DFT results

[DFT (r2SCAN)] Nb2CBi2 (#164): magnetic moment = 0.0 Bohr magnetons per atom
[DFT (r2SCAN)] L13 CuPt3: magnetic moment = 0.0 Bohr magnetons per atom
[r²SCAN+rVV10] TlAsS3 (#71): magnetic moment = 0.0 Bohr magnetons per atom
[r²SCAN+rVV10] Cd4Te3Se (#25): magnetic moment = 0.0 Bohr magnetons per atom